Computed values

WS$_2$ (tungsten disulphide) (P6$_3$/mmc, No. 194), nanosheet, 1 layer thick | optB88-vdW | energy of cleavage: 0.4 J/m^2
ordered SnS$_{1.5}$Se$_{0.5}$ (P2$_1$/m, No. 11), nanosheet, 2L | r2SCAN+D3(BJ) | energy of cleavage: 0.3 J/m^2
ordered PdTe$_{0.5}$Se$_{1.5}$ (P2$_1$, No. 4), nanosheet, 1 layer thick | r2SCAN meta-GGA (remark: doubtful: it includes the strain energy of another functional's geometry) | energy of cleavage: 0.0 J/m^2
1T-HfS2 (P-3m1), sheet, 2 layers | PBE+D3(BJ) | energy of cleavage: 0.4 J/m^2
HfZrS4 (C2/m), sheet, 2 layers | PBE+D3(BJ) | energy of cleavage: 0.4 J/m^2
Ni$_2$SbTe$_2$ (P6$_3$/mmc, No. 194), nanosheet, 3L | DFT-LDA | energy of cleavage: 0.4 J/m^2
ordered Ga$_{0.5}$Al$_{0.5}$Te (P3m1, No. 156), nanosheet, 1 layer thick | r2SCAN+D3(BJ) | energy of cleavage: 0.2 J/m^2
ordered GeSe$_{0.5}$Te$_{0.5}$ (P2$_1$/m, No. 11), nanosheet, 1 layer thick | DFT-LDA | energy of cleavage: 0.5 J/m^2